RPBE gives interstitial N at the coincidence interface of NiAl(110) with bcc Ta(110) (1 solute per 0.70 nm², 2:3 surface unit cell match, twist angle 0°, Ta strain 0.1% and 0.1%) (remark: not checked against measurements; an idealized interface, with no sites tried inside the Ta) a segregation energy at the most stable site, relative to an interstitial site in bulk NiAl (negative = favourable) of -3.88 eV.

RPBE gives interstitial B at the Σ7 (321)[-111] symmetric tilt grain boundary in CsCl-type NiAl (one solute atom per 0.92 nm²) (remark: not checked against measurements) a segregation energy at the most stable site, relative to an interstitial site in bulk NiAl (negative = favourable) of -2.40 eV.

DFT-PBEsol predicts that interstitial C at the metastable form of the coincidence interface of NiAl(110) with N-terminated wurtzite AlN(000-1) (area per solute 0.93 nm², supercell with 8:11 surface cells, rotation angle 12.4°, in-plane strains in AlN of 3.7% and -2.7%) (remark: not checked against measurements; an idealized interface, with no sites tried inside the AlN; the clean interface may be only metastable) has a segregation energy at the most stable site, relative to an interstitial site in bulk NiAl (negative = favourable) of -2.03 eV.

DFT-r2SCAN gives interstitial B at the coincidence interface of NiAl(110) with O-terminated α-quartz SiO$_2$(0001) (most stable interstitial site, one solute atom per 1.74 nm², matched at 15:8 surface cells, rotated by 30°, SiO$_2$ strained by 2.9% and 0.8%) (remark: not checked against measurements; an idealized interface, with no sites tried inside the SiO2; the partner has distorted) a segregation energy relative to an interstitial site in bulk NiAl (negative = favourable) of -3.26 eV.

DFT-PBEsol predicts that interstitial H segregated to the NiAl(110)/WC-structured TaN(0001) interface with Ta termination of the TaN (area per solute 1.51 nm², supercell with 13:20 surface cells, rotation angle 16.1°, in-plane strains in TaN of 1.5% and -0.6%) (remark: not checked against measurements; an idealized interface, with no sites tried inside the TaN) has a segregation energy at the most stable site, relative to an interstitial site in bulk NiAl (negative = favourable) of -0.83 eV.

DFT-PBEsol gives interstitial N at the coincidence interface of NiAl(110) with Si-terminated 3C-SiC(111) (area per solute 1.16 nm², supercell with 10:14 surface cells, rotation angle 10.9°, in-plane strains in SiC of 1.4% and -0.6%) (remark: not checked against measurements; an idealized interface, with no sites tried inside the SiC) a segregation energy at the most stable site, relative to an interstitial site in bulk NiAl (negative = favourable) of -2.53 eV.

DFT-r2SCAN gives the NiAl(110)/Ru(0001) coincidence interface containing interstitial hydrogen (interstitial solute at its most stable position, 0.93 nm² of interface per solute, lattices rotated 30° and matched at 8:15 surface cells, imposed ruthenium strains -0.2% and -2.2%) (remark: not checked against measurements; an idealized interface, with no sites tried inside the Ru) a segregation energy relative to an interstitial site in bulk NiAl (negative = favourable) of -0.60 eV.

RPBE+D4 predicts that interstitial C at the coincidence interface of NiAl(110) with two sheets of graphene (one solute atom per 1.04 nm², matched at 9:20 surface cells, rotated by 30°, graphene strained by 0.8% and -1.2%) (remark: not checked against measurements; an idealized interface, with no sites tried inside the graphene) has a segregation energy at the most stable site, relative to an interstitial site in bulk NiAl (negative = favourable) of -1.92 eV.